According to DFT-PBE, Al₃Mo₄Sc₂C₃ (Cmcm) (-1.6% biaxial strain parallel to (001)) has an average volume per atom of 14.0 Å³ per atom.
At the DFT-PBEsol level, ScLaO₃ (P3m1) (at 6 GPa) shows a low-frequency dielectric constant of 21.1. Measurements on ScLaO3 (Pnma) at ambient pressure find a static permittivity of 30 (298 K).
According to DFT-PBE, PbSrO₃ (Imma) has an average electron effective mass of 0.44 m₀.
At the BLYP level, MnCoNi2 (Pmmm) shows an average DOS within approximately ±0.2 eV of the Fermi level of 0.933 states/eV per atom, an average electron speed at the Fermi level of 2.669 10⁵ m/s, a near-EF spin polarization of -24.24 % and a maximum spin magnetic moment on a single atom of 3.201 Bohr magnetons.
At the SevenNet-l3i5 (machine-learned potential) level, bcc Ti (remark: doubtful: the cell is unstable against strain in DFT) shows a bulk elastic modulus of 102 GPa. In experiments on it, the bulk modulus is 89.6 GPa (β, adiabatic, just above the α-β transformation temperature).
According to LDA+U, SrCaTa2O6 (Imm2) has an average DOS within approximately ±0.2 eV of the Fermi level of 0.272 states/eV per atom.
At the optB88-vdW level, GeBi₂Te₄ (R3m) (+1.5% biaxial strain parallel to (0001)) shows an E(ε) − E(0) of 2.856 meV per atom and an average in-plane stress (tensile positive) of 0.864 GPa.
At the PET-OMat-S (machine-learned potential) level, InAl (P4/mmm) (+3% uniaxial deformation along [001]) (remark: doubtful: it relaxed to a cell whose proportions differ from the given one's by over 8%) shows an average volume per atom of 22.3 Å³ per atom.
At the HSE06@PBE level, Mg3PAs (Cmme) (-3% biaxial strain in the (100) plane) shows a calculated electronic band gap of 1.41 eV.
At the HSE06@PBE level, Cd₆S₃Se₂Te (Cm) (-1.5% uniaxial deformation along [001]) shows a calculated electronic band gap of 1.34 eV.
According to DFT-PBE, GeSiC₂ (P6₃mc) has a bulk elastic modulus of 192 GPa.
According to DFT-HSE06, orthorhombic SiS₂ (Ibam) (-1.5% uniaxial deformation along [010]) has a calculated minimum vertical band gap of 4.133 eV.
At the DFT-PBEsol level, WSO₆ (P42₁2) shows a hole conductivity effective mass (directional harmonic mean) of 0.720 m₀.
At the DFT-PBEsol level, AlScYN₃ (Imm2) (+1.2% uniaxial deformation along [001]) shows an average electron effective mass of 0.28 m₀.
According to DFT-PBEsol, NbCo2Pt (P4/mmm) (+2% uniaxial strain along [110]) has an a-axis length of 3.821 angstrom, a c of 3.551 angstrom, a density of 13.00 g/cm3, an average distance from each atom to its closest neighbor of 2.608 angstrom, a distance from platinum to the closest atom in its first coordination shell of 2.608 angstrom and a maximum first-shell Pt–neighbour separation r_max of 2.732 angstrom.
According to DFT-PBEsol, Rh₂CuO₄ (Fd-3m) has a magnetization M of 0.11 μB per atom.